DFT results

Ru₂Cr (100) (Pnma, #62) (film 10.3 angstroms in thickness) was studied in rev-vdW-DF2 (remark: doubtful: it includes the strain energy of another functional's geometry), where its E_surf equals 3.32 J m⁻².
Within HSE06, Ni-site Pd (Pd_Ni) in NiPt₃Zr₂Si₄ (P4̄m2, #115) (1/4 substitution) is found to have a density of states within about 0.4 eV of the Fermi energy of 0.248 states/eV per atom.
Pt4NiAl4Co (Amm2) was studied in r2SCAN, where its calculated density equals 12.20 g/cm^3, its average distance from each atom to its closest neighbor equals 2.608 Å, its lattice parameter a equals 3.599 Å, its lattice parameter b equals 3.859 Å, its unit-cell parameter c equals 19.71 Å and its average distance from Al to its 14 nearest neighbors equals 2.821 Å.
hexagonal FeBaO₃ was studied in r2SCAN, where its density of states within about 0.4 eV of the Fermi energy equals 0.233 states/eV per atom, its spin polarization near the Fermi level equals -90.77 % and its largest atomic spin magnetic moment equals 3.766 μB.
Within PET-OMAD-S (machine-learned potential), TiZrSi (P4/nmm, #129) is found to have an elastic constant C44 of 70.39 GPa and a Poisson's ratio (Hill) of 0.291.
Within PET-MAD-S 1.6 (machine-learned potential), Cs₃H₂F (Immm, #71) is found to have an isotropic shear modulus μ (Hill approximation) of 7.83 GPa, an aggregate Young's modulus Y (VRH) of 19.41 GPa, a Poisson's ratio (Hill) of 0.238, a polycrystalline longitudinal sound velocity of 2.430 km/s, a shear sound speed (polycrystalline) of 1.424 km/s and an elastic-constant Debye temperature TD of 151.2 K.
A neutral missing La atom (v_La) in Al₃ZnPd₄La₂ (C222, #21) (30-atom cell, chemical potentials of the pure elements) was studied in r2SCAN, where its formation energy E_f equals 3.69 eV.
Within optB88-vdW, Co₅Ti (100) (Cmmm, #65) (film 3.5 angstroms in thickness) (remark: doubtful) is found to have a density of states within about 0.2 eV of the Fermi energy of 1.415 states/eV per atom, a spin polarization near the Fermi level of -61.92 % and a largest atomic spin magnetic moment of 1.600 μB.